[B3LYP-D4/C-PCM] the first intermediate in the aqueous cleavage of the Ge-O bond of GeF3-OGe(OH)3 (a cluster model of GeO2) by HCl, 3 further explicit waters, etchant at 1 mol/L, its parts already together, associative path; at this point: adduct: Ge-O distance (bond to the leaving group) = 1.765 Å